Calculated properties

Q: What does r2SCAN+rVV10 give for the etch step (*N)SiF3 + CF4(g) → *N(CF3) + SiF4(g) (CF4 breaking the last Si-N back bond; once the site has reacted with 2 HF; the site also has a dative bond) on β-Si$_{3}$N$_{4}$(0001) surface with 6.0 NH$_{2}$ and 6.0 NH groups per nm² (surface unit cell of 1.50 nm²) (remark: not checked against measurements; the reference surface relaxed to a lower form)?
A: The energy of adsorption before the reaction step (negative if bound) is -0.22 eV and the reaction energy from the separated reactants to the separated products is -0.31 eV.

Task: estimate the rev-vdW-DF2//r2SCAN+rVV10 result for the reaction F* + H* → HF(g) (recombinative desorption) at two top atoms that face each other across a trough (Ge-F and Sn-H) on otherwise H-covered Ge(110) (1.36 nm² cell) (remark: not checked against measurements).
Answer: reaction energy to the separated products 1.31 eV, ΔE$_{rxn}$ (adsorbed products, before desorption) 0.88 eV and energy required to desorb the gaseous product 0.43 eV

Task: estimate the r2SCAN+rVV10 result for the etch step (*O)2SiF2 + HF(g) → (*O)SiF3 + *OH (HF breaking the Si-O back bond; once the site has reacted with 1 HF) on α-quartz SiO$_{2}$(10$\bar{1}$0) with 7.6 vicinal silanols per nm² (1.31 nm² supercell) (remark: not checked against measurements).
Answer: energy change on adsorption of the intact reactant (negative if bound) -0.75 eV, product energy relative to the separated reactants -0.37 eV and energy of reaction from isolated reactants to product at the most favorable site sampled -0.63 eV

Task: estimate the HSE06 on r2SCAN geometries result for a Zn atom (neighbours O at 1.96, 1.98, 2.01 and 2.05 Å; nearest metal Ga at 2.71 Å; 6.53 Å from the defect) at an O vacancy holding one H (charge 0; as H on metal; the missing O was bonded to 2 Ga and 1 Zn; nearest metals Ga at 1.6 Å, Zn at 1.8 Å, Ga at 3.0 Å, Zn at 3.3 Å and Ga at 3.4 Å) in amorphous Ga-Zn mixed oxide with a molar Ga-to-Zn ratio of 2:1 (remark: a learned potential made the glass; this form is never the stable one in HSE06).
Answer: s-projected atomic spin population (PAW sphere) 0.001 electrons, atomic p spin population (PAW sphere) 0.000 electrons and on-site d spin population (PAW sphere) 0.001 electrons